Within HSE06 on r2SCAN geometries, an O atom (bonded to 2 Ga and 1 Zn; 2.93 Å from the defect) at interstitial H (charge -1; as H on metal; nearest metals Ga at 1.6 Å, In at 2.3 Å, Zn at 2.7 Å, Ga at 3.0 Å and Ga at 3.0 Å) in amorphous InGaZnO4 of low density (4.75 g/cm³) (remark: such values missed their lab check; a learned potential made the glass; usually not the lowest form at this charge; includes a lasting rearrangement of the glass) is found to have a ¹⁷O quadrupolar coupling constant C_Q of -5.79 MHz.